DFT results

Within r2SCAN+rVV10, PtSmGeBr$_{7}$ (Cmcm) is found to have a heat of formation of -1.07 eV per atom. Ga$_{5}$CaSi$_{3}$ (C2/m) was studied in DFT-r2SCAN, where its heat of formation equals -0.09 eV per atom. Fe3SiC (Cmcm) was studied in DFT-PBEsol, where its heat of formation equals -0.23 eV per atom. SnNaAs (P6$_{3}$mc) was studied in DFT-r2SCAN, where its heat of formation equals -0.42 eV per atom. Within DFT-r2SCAN, KSrHfNbO6 (F-43m) is found to have a heat of formation of -3.23 eV per atom. RuZnAg$_{2}$O$_{4}$ (P$\bar{1}$) was studied in DFT-r2SCAN, where its heat of formation equals -0.90 eV per atom. Within r2SCAN+U, NbNi$_{3}$O$_{6}$ (P$\bar{1}$) is found to have a heat of formation of -1.77 eV per atom. CrGa$_{2}$O$_{5}$ (C2/m) was studied in r2SCAN+U, where its heat of formation equals -2.09 eV per atom. Within r2SCAN+rVV10, Ta$_{2}$HfO$_{7}$ (C2/c) is found to have a heat of formation of -3.34 eV per atom. Within r2SCAN+rVV10, PtY$_{2}$Se$_{4}$ (P4$_{2}$/n) is found to have a heat of formation of -1.61 eV per atom. Within r2SCAN+rVV10, MoSe (Pmm2) is found to have a heat of formation of -0.50 eV per atom. When Mo6Se6 (phase not stated) is measured, the formation enthalpy is -478.4 kJ/mol, or -0.4132 eV/atom (298 K, fluorine combustion calorimetry). Within DFT-r2SCAN, RuNiBa$_{2}$Te$_{6}$ (P$\bar{6}$m2) is found to have a heat of formation of -0.62 eV per atom. HfTi2N4 (R-3m) was studied in DFT-r2SCAN, where its heat of formation equals -1.63 eV per atom. Ni$_{2}$La$_{2}$Se$_{5}$ (Pnma) was studied in r2SCAN+rVV10, where its heat of formation equals -1.41 eV per atom. Within DFT-r2SCAN, Al$_{2}$NbTi$_{2}$ (Pmn2$_{1}$) is found to have a heat of formation of -0.38 eV per atom. Within r2SCAN+U, Cu3Os4O12 (P2/m) is found to have a heat of formation of -0.97 eV per atom.